When trigonal InLuY2Mg2 in P-3m1 (+0.75% biaxial strain in the (0001) plane) is calculated with PET-OMAD-S (machine-learned potential), the lowest optical phonon at the zone centre (negative if imaginary) is 66.68 cm⁻¹.
When hexagonal HfSi2 in P6_222 is calculated with PET-MAD-S 1.6 (machine-learned potential), the lowest optical phonon at the zone centre (negative if imaginary) is 104.4 cm⁻¹.